formula  symmetry  case  functional  remark  result
pristine (0001) face of the α polymorph of Al2O3  -  ordered monolayer of the amine C4H11N (R-NH2 → RNH2*, R = butyl)  r2SCAN+rVV10 on rev-vdW-DF2 geometries  this kind of calculation missed its lab check  optimal packing density among 2.56, 3.41 and 5.11 (lowest energy per molecule) 2.56 molecules/nm²
amorphous InGaZnO4 (cooled at 3 K/ps)  -  O atom (neighbours Ga at 1.86 Å (which has 4 O), Zn at 2.00 Å (5 O), Zn at 2.09 Å (4 O), In at 2.11 Å (5 O); 3.54 Å from the defect) at interstitial H (charge -1; as H on metal; nearest metals Zn at 1.8 Å, In at 1.9 Å, Zn at 2.5 Å, In at 3.4 Å and Zn at 3.5 Å)  LAK on r2SCAN geometries  such values missed their lab check; a learned potential made the glass; usually not the lowest form at this charge; includes a lasting rearrangement of the glass  ¹⁷O NMR quadrupolar coupling parameter C_Q -2.15 MHz; EFG tensor asymmetry 0.69
hydroxylated monoclinic ZrO2(-111), with 4.5 bridging OH per nm²  -  reaction BuSH → SBu* + H* (by S-H scission; BuSH = butanethiol), 1.33 nm² cell  rev-vdW-DF2//r2SCAN+rVV10  not checked against measurements  energy of the adsorbed products relative to the separated reactants, with surface annealing -1.16 eV
PdAsS  P213  r2SCAN structure  HSE06 hybrid DFT  -  ρ₀ × λ, isotropic constant electron mean free path 23.7 ×10⁻¹⁶ Ω m²
gaseous SnFCl2  -  name: dichlorofluorotin  binary-encounter-Bethe (BEB) theory on Hartree-Fock orbitals with an ωB97M-V threshold  -  maximum total electron-impact ionization cross section 9.95 Å²
Si(nPr)Cl3 adsorbed on amorphous SiO2 with 4.1 OH per nm²  -  adsorbed without dissociation, 0.69/nm²  RPBE-D3//r2SCAN+rVV10  the same calculation in r2SCAN+rVV10 missed its lab check; one small patch, and a learned potential made the glass; the surface is metastable, as it has a lower form  adsorbate binding energy E_b (more negative = stronger binding) -0.82 eV
Pca2_1 Hf0.5Zr0.5O2 (101) slab in vacuum (8 cation layers)  -  3 OH⁻ attached to the positive polar surface and 3 H⁺ to the negative one per 74 Å², 1×2 in-plane supercell, polar c axis, Hf planes alternating with Zr planes  r2SCAN+rVV10  not checked against measurements; includes the effect of the field from its faces' net charge  half the slab's total excess 2D stress along the 5.04 Å lattice vector (tensile positive) 1.08 N/m; surface excess stress per side of the slab, at right angles to the 5.04 Å cell axis (negative if compressive) 5.91 N/m; absolute excess shear stress per surface along the 5.04 Å lattice vector 1.34 N/m
Mo(110) (clean surface)  -  reaction MoCp2H2 → MoH(C5H5)2* + H* (MoCp2H2 = bis(cyclopentadienyl)dihydridomolybdenum) at a full inhibitor layer of aniline (bound by aniline → C6H6N* + ½ H2; 2.6 per nm²), in-plane cell area 1.54 nm², pressure of the gas 10 Pa  transition-state theory on optB88-vdW//r2SCAN+rVV10  not checked against measurements; a spectator ligand has slipped on or left its metal; assumes that the H is carried off; from a constrained structure, not a true saddle; the inhibitors move aside, over an unknown barrier; with estimated vibrations  log10 of the net turnover frequency in s⁻¹ at 150 °C, neglecting competing reactions -28.7; log10 of the net turnover frequency in s⁻¹ at 250 °C, neglecting competing reactions -23.5; log10 of the net turnover frequency in s⁻¹ at 350 °C, neglecting competing reactions -19.9